Simulation summary

- AlLi3SrTe4 (#215), +2% (001) biaxial strain, out-of-plane dimension fixed: PET-OMat-S (machine-learned potential) elastic strain energy 5.133 meV atom⁻¹, mean in-plane stress σ_∥ (positive = tensile) 1.228 GPa
- Al2NbS8Ta (#5), ε_biax = +1.5% in the (001) plane: DFT (PBEsol) elastic strain energy 1.132 meV atom⁻¹, mean in-plane stress σ_∥ (positive = tensile) 0.589 GPa
- hexagonal-diamond Ge, +1% uniaxial deformation along [11-20]: PET-OMAD-S (machine-learned potential) elastic strain energy 0.669 meV atom⁻¹, longitudinal stress in uniaxial tension (+) or compression (−) 0.935 GPa
- CdSSeZn (#156), ε_biax = -2% in the (0001) plane: PET-OMAD-S (machine-learned potential) elastic strain energy 5.872 meV atom⁻¹, mean in-plane stress σ_∥ (positive = tensile) -2.067 GPa
- Fe2Ni3Pt3 (#65), +1.5% uniaxial deformation along [010]: EAM (force field) elastic strain energy 0.739 meV atom⁻¹, longitudinal stress in uniaxial tension (+) or compression (−) 1.337 GPa
- Ge3Si4Sn3 (#44), +0.75% uniaxial deformation along [010]: DFT (PBE) elastic strain energy 0.394 meV atom⁻¹, longitudinal stress in uniaxial tension (+) or compression (−) 0.652 GPa
- As2NbTa (#44), ε_biax = +1% in the (001) plane: DFT-LDA elastic strain energy 3.151 meV atom⁻¹, mean in-plane stress σ_∥ (positive = tensile) 3.122 GPa
- HfTiO4 (Cm), +2% biaxial strain in the (010) plane: r2SCAN meta-GGA elastic strain energy 10.47 meV atom⁻¹, mean in-plane stress σ_∥ (positive = tensile) 6.358 GPa
- HfOsSi (#189), +2.4% uniaxial deformation along [11-20]: r2SCAN meta-GGA elastic strain energy 8.667 meV atom⁻¹, longitudinal stress in uniaxial tension (+) or compression (−) 7.381 GPa
- GeO7SiY2 (#8), +1.5% uniaxial deformation along [001]: SevenNet-0 (machine-learned potential) elastic strain energy 0.995 meV atom⁻¹, longitudinal stress in uniaxial tension (+) or compression (−) 1.549 GPa
- Hf3O8Zr (#38), ε_biax = +1.5% in the (001) plane: SevenNet-0+D3(BJ) (machine-learned potential) elastic strain energy 8.537 meV atom⁻¹, mean in-plane stress σ_∥ (positive = tensile) 8.108 GPa
- PbZnTe2, sheet, +0.5% biaxial strain in its plane: AM05 elastic strain energy 0.359 meV atom⁻¹, average in-plane stress (tensile positive) 0.278 N/m
- C3Ti5W (#8), applied [010]–[100] shear of +2.25%: GFN1-xTB (tight binding) elastic strain energy 1.920 meV atom⁻¹, shear stress 2.280 GPa
- hcp Cu, +2% (0001) biaxial strain, out-of-plane dimension fixed: PET-OMAD-S (machine-learned potential) elastic strain energy 9.425 meV atom⁻¹, mean in-plane stress σ_∥ (positive = tensile) 6.167 GPa
- MgZnO2 (C2/m), -3.6% uniaxial strain along [100]: rigid-ion Morse (force field) elastic strain energy 10.67 meV atom⁻¹, longitudinal stress in uniaxial tension (+) or compression (−) -9.999 GPa
- TaW3Si8 (C2/m), +2% uniaxial strain along [100]: PET-MAD-S 1.6 (machine-learned potential) elastic strain energy 6.777 meV atom⁻¹, longitudinal stress in uniaxial tension (+) or compression (−) 7.948 GPa
- cinnabar HgTe, ε_biax = -2% in the (0001) plane: PET-OMat-S+D3(BJ) (machine-learned potential) elastic strain energy 3.427 meV atom⁻¹, mean in-plane stress σ_∥ (positive = tensile) -0.871 GPa
- CFe3 (#62), ε_biax = -0.75% in the (100) plane: MACE-MPA-0 (machine-learned potential) elastic strain energy 1.173 meV atom⁻¹, mean in-plane stress σ_∥ (positive = tensile) -2.590 GPa
- SiSn (Fmmm), -1.2% biaxial strain in the (010) plane: DFT (PBEsol) elastic strain energy 2.754 meV atom⁻¹, mean in-plane stress σ_∥ (positive = tensile) -1.338 GPa
- Ga3AlO6 (Cm), -1.5% biaxial strain in the (010) plane, other dimensions held: GFN1-xTB (tight binding) elastic strain energy 4.670 meV atom⁻¹, mean in-plane stress σ_∥ (positive = tensile) -4.679 GPa
- CdMoO6Te (#113), ε_biax = +2.4% in the (001) plane: PBE+D3(BJ) elastic strain energy 7.677 meV atom⁻¹, mean in-plane stress σ_∥ (positive = tensile) 3.708 GPa
- MgO4Zn3 (#160), ε_biax = -1% in the (10-10) plane: PET-OMAD-S (machine-learned potential) elastic strain energy 1.369 meV atom⁻¹, mean in-plane stress σ_∥ (positive = tensile) -1.824 GPa
- ZrSnSe4, sheet, +1.6% biaxial strain in its plane: PET-MAD-S 1.6 (machine-learned potential) elastic strain energy 5.052 meV atom⁻¹, average in-plane stress (tensile positive) 1.154 N/m
- PtSn4 (#68), +1.5% (001) biaxial strain, out-of-plane dimension fixed: r2SCAN meta-GGA (remark: doubtful) elastic strain energy 5.206 meV atom⁻¹
- NbS7SeW3 (#156), ε_biax = +2% in the (0001) plane: PBE+D3(BJ) elastic strain energy 11.54 meV atom⁻¹, mean in-plane stress σ_∥ (positive = tensile) 5.141 GPa
- Cu2InGaO4 (P-3m1), +2.4% biaxial strain in the (10-10) plane: DFT-LDA (remark: doubtful: it includes the strain energy of another functional's geometry) elastic strain energy 37.88 meV atom⁻¹
- InSe, sheet, biaxial strain ε_∥ = +2%: PET-MAD-S 1.6 (machine-learned potential) elastic strain energy 5.765 meV atom⁻¹, average in-plane stress (tensile positive) 1.256 N/m
- Si4TiV (#38), ε_biax = -2.4% in the (010) plane: PET-OMat-S (machine-learned potential) elastic strain energy 11.47 meV atom⁻¹, mean in-plane stress σ_∥ (positive = tensile) -5.700 GPa
- AlTi3 (#194), +1% uniaxial deformation along [0001]: DFT (PBEsol) elastic strain energy 0.661 meV atom⁻¹, longitudinal stress in uniaxial tension (+) or compression (−) 1.919 GPa
- rhombohedral Al4C3, ε_biax = +1.6% in the (0001) plane: PET-OMat-S (machine-learned potential) elastic strain energy 7.311 meV atom⁻¹, mean in-plane stress σ_∥ (positive = tensile) 6.085 GPa
- Al2InN4Sc (#156), ε_biax = +2% in the (10-10) plane: SevenNet-l3i5 (machine-learned potential) elastic strain energy 8.504 meV atom⁻¹, mean in-plane stress σ_∥ (positive = tensile) 5.211 GPa
- Na3As-type Na3Sb, ε_biax = +0.8% in the (0001) plane: RPBE elastic strain energy 0.201 meV atom⁻¹, mean in-plane stress σ_∥ (positive = tensile) 0.395 GPa